Computed values

With HSE06, we obtain for NiCeO3 [R-3c] (remark: not the ground state; doubtful) a calculated band gap Eg of 0.00 eV.
With HSE06, we obtain for Zn3Zr4Ti [P4/mmm] a calculated band gap Eg of 0.00 eV.
Calculations on NiP2O6 [C2/m] (on the lattice of NiV2O6) with LC-ωPBE yield a calculated band gap Eg of 8.25 eV.
Calculations on beta-MnNi with rSCAN yield a calculated band gap Eg of 0.00 eV. In experiments on MnNi (L1_0, P4/mmm), the band gap is 0 eV (a metal, no gap).
Calculations on IrLa [R-3m] with HSEsol yield a calculated band gap Eg of 0.00 eV.
Calculations on LaRa2SbO6 [R-3] (+1.5% uniaxial strain along [11-20], other dimensions held) with DD-r2SCANH yield a calculated band gap Eg of 6.63 eV.
With HISS+SOC, we obtain for K3FrF4 [Cmmm] a calculated band gap Eg of 7.61 eV.
With GAM, we obtain for NiPdLa2Sb2 [P-6m2] (remark: doubtful: it relaxed to a cell whose proportions differ from the given one's by over 8%) a calculated band gap Eg of 0.00 eV.
With HSEsol, we obtain for Al2CuIr [P4/mmm] a calculated band gap Eg of 0.00 eV.
With HSE06, we obtain for MnSe [Cmc21] a calculated band gap Eg of 3.47 eV. Experimentally, MnSe (NaCl type, Fm-3m) has a band gap of 2.5 eV.
Calculations on V2CGe [P63/mmc] (+2.25% shear strain between [1-100] and [11-20]) with r2SCAN+SOC yield a calculated band gap Eg of 0.00 eV. When unstrained V2CGe (MAX phase, P63/mmc) is measured, the band gap is 0 eV (a metal, no gap).
With AM05, we obtain for Zr6Cr3Ir2Au [Cmmm] a calculated band gap Eg of 0.00 eV.
Calculations on AuBiOTe [P4/nmm] (on the lattice of AgBiOTe) with r2SCAN yield a calculated band gap Eg of 0.18 eV.
With r2SCAN, we obtain for BiCsS2 [R3m] a calculated band gap Eg of 1.52 eV. As measured, BiCsS2 (β, CsSbS2 type, P21/c) has a band gap of 1.43 eV.
With evGW@r2SCAN, we obtain for Al2InSc2N5 [C2/m] a calculated band gap Eg of 3.53 eV.
Calculations on FeLa2MgO6 [R-3] with HSE06 (remark: doubtful) yield a calculated band gap Eg of 3.15 eV.
With HSE06, we obtain for TlMgSb [P4/nmm] a calculated band gap Eg of 0.48 eV.
Calculations on In2Zn2MgO6 [R3m] (+1% biaxial strain in the (11-20) plane) with HSE06 yield a calculated band gap Eg of 2.62 eV.
Calculations on RhLiS2 [P-3m1] with r2SCANh yield a calculated band gap Eg of 1.77 eV.
Calculations on Al3Si2N3O4 [I-4m2] with PBEsol yield a calculated band gap Eg of 0.00 eV.
With HISS, we obtain for PdPtZr6 [Pm-3] a calculated band gap Eg of 0.00 eV.
With HISS+SOC, we obtain for Cu3Au-type Pt3Ti (at 12 GPa) a calculated band gap Eg of 0.00 eV.
With HSE06, we obtain for Ba4PTe2I [I4/mmm] a calculated band gap Eg of 1.47 eV.
Calculations on SnHfSSe3 [P3m1] (at 1.5 GPa) with HISS yield a calculated band gap Eg of 1.45 eV.